Computed values

compound, space group, functional, result
ZrCl₂I₂, "P2/c, #13", DD-r2SCANH, theoretical widest gap in the density of states around EF 3.905 eV; theoretical energy gap between occupied and unoccupied states 3.905 eV
ReBaF₆, "R-3m, #166", DD-r2SCANH, theoretical widest gap in the density of states around EF 6.950 eV; theoretical energy gap between occupied and unoccupied states 6.950 eV; maximum local spin moment 1.854 Bohr magnetons